Computed values

## substitutional Si at the Ti site in an amorphous HfO2 stack between TiN(001) electrodes, electrode termination layer at interface 1, bonded to 5 N and 1 O atoms, sheet density 8.6×10¹³/cm²
GGA-PBEsol results
remark: one site in one model; only its sign was checked against measurements
shift in electron barrier height (positive if the EWF increases): -0.07 eV

## C_O in the TiN(001)/a-ZrO2/TiN(001) stack with 5.2 excess O per nm², mixed Ti/Zr site (1 Ti, 2 Zr), 1.0 Å from the electrode's outermost plane at interface 1, 8.6×10¹³ cm⁻²
HSE06 results
remark: one site in one model; the defect moves or rebonds away from this site; includes another atom's leaving its site; includes a wider rearrangement of the stack; another form of the defect shifts it differently; only its sign was checked against measurements
shift in electron barrier height (positive if the EWF increases): -0.20 eV

## Hf on Mo's site in a stack of monoclinic HfO2(010) between Mo(110) electrodes with 5.6 more O per nm², electrode termination layer at interface 1, bonded to 9 Mo and 2 O atoms, sheet density 9.4×10¹³/cm²
LAK results
remark: one site in one model; only its sign was checked against measurements
shift in electron barrier height (positive if the EWF increases): 0.00 eV

## interstitial nitrogen in an amorphous Ta2O5 stack between TiN(001) electrodes, enriched by 5.2 O per nm², at interface 1, 0.8 Å away from the last atomic plane of the electrode, 8.6×10¹³ cm⁻²
GGA-PBEsol results
remark: one site in one model; another form of the defect shifts it differently; only its sign was checked against measurements
shift in electron barrier height (positive if the EWF increases): 0.02 eV